formula & system & functional & remark & result \\
\hline
bare Cu(111) & reaction [C2H5O]* + HfCp(NMe2)3 → NMe2* + [C2H5O]Hf(C5H5)(NMe2)2 (HfCp(NMe2)3 = (cyclopentadienyl)tris(dimethylamido)hafnium) at a full inhibitor layer of ethanol (bound by EtOH → C2H5O* + ½ H2; 4.7 per nm²), 1.48 nm² cell & r2SCAN+rVV10 & an unconfirmed saddle & reacting Hf-O distance at the transition state 2.06 Å; reacting Hf-N distance at the transition state 3.58 Å; reacting N-Cu distance at the transition state 1.92 Å; reacting O-Cu distance at the transition state 2.16 Å \\
a-HfO$_{2}$ with an OH site density of 6.7 sites/nm² & reaction HfCl4 → HfCl3* + Cl* at a full inhibitor layer of butanethiol (bound by BuSH + OH* → C4H9S* + H2O; 3.3 per nm²), less one molecule per cell,, 1.19 nm² periodic slab model & r2SCAN+rVV10 & one patch of a glass that a learned potential made & reacting Hf-O distance at the transition state 2.76 Å; reacting Cl-Hf distance at the transition state (shorter of two) 2.85 Å; reacting Cl-Hf distance at the transition state (longer of two) 3.05 Å \\
a-SiO$_{2}$ with an OH site density of 4.1 sites/nm² & reaction [C2H3O2]* + Hf(NO3)4 → NO3* + [C2H3O2]Hf(NO3)3 at a full inhibitor layer of acetic acid (bound by AcOH + OH* → C2H3O2* + H2O; 3.4 per nm²), 1.45 nm² periodic slab model & r2SCAN+rVV10 & an unconfirmed saddle; one patch of a glass that a learned potential made; the slab has a lower form & reacting Hf-O distance at the transition state (shortest of 3) 2.27 Å; reacting Hf-O distance at the transition state (longest of 3) 3.21 Å; reacting O-Si distance at the transition state (shorter of two) 1.88 Å; reacting O-Si distance at the transition state (longer of two) 1.96 Å \\
bare (0001) face of ruthenium & reaction [C2H3O2]* + HfI4 → I* + [C2H3O2]HfI3* at a full inhibitor layer of acetic acid (bound by AcOH → C2H3O2* + ½ H2; 7.6 per nm²), 1.57 nm² periodic slab model & r2SCAN+rVV10 & - & reacting Hf-O distance at the transition state 1.92 Å; reacting Hf-I distance at the transition state 3.35 Å; reacting I-Ru distance at the transition state 3.25 Å \\
amorphous Si3N4 with 4.3 NH2 and 4.3 NH per nm² & reaction [C5H7O2]* + HfCpCl3 → Cl* + [C5H7O2]Hf(C5H5)Cl2 (HfCpCl3 = trichloro(cyclopentadienyl)hafnium) at a full inhibitor layer of acetylacetone (enol) (bound by Hacac + NH2* → C5H7O2* + NH3; 3.4 per nm²), less one molecule per cell,, 1.16 nm² cell & r2SCAN+rVV10 & one patch of a glass that a learned potential made; the slab has a lower form & reacting Hf-O distance at the transition state 4.06 Å; reacting Cl-Si distance at the transition state 2.73 Å; reacting Hf-Cl distance at the transition state 3.26 Å; reacting O-Si distance at the transition state 1.81 Å \\